First-principles data

| Compound | Symmetry | Theory | Volume in a learned potential, at its own relaxed structure [Å³ per atom] | Formation energy in a learned potential, at its own relaxed structures [eV per atom] | Energy above rivals in a learned potential, at its own relaxed structures [meV per atom] |
|---|---|---|---|---|---|
| Be3SnN3 | P-31m | the learned potential PET-MAD, at its own relaxed structure and not DFT's | 12.05 | -0.558 | 313 |
| BaRh2Ge2As4 | P-1 | the learned potential PET-MAD, at its own relaxed structure and not DFT's | 21.31 | -0.467 | 193 |
| InWO3 | P-1 | the learned potential PET-MAD, at its own relaxed structure and not DFT's | 13.47 | -1.868 | 22 |
| CaPd5C3 | P-3 | the learned potential PET-OMATPES, at its own relaxed structure and not DFT's | 13.91 | -0.190 | 64 |